At the r2SCAN with HSE06 band edges level, a ScSi contact on Si (111) (remark: this method failed its lab check) shows an electron barrier of 0.40 eV and a hole barrier of 0.72 eV.
According to r2SCAN+rVV10 with HSE06 band edges, an Imm2 Cu₂GeTe₃ (010) contact to Amm2 BaTiO₃ (100) (remark: this method failed a lab check: a barrier's change between two metals on one substrate) has an electron barrier of 2.13 eV and a hole barrier of 1.39 eV.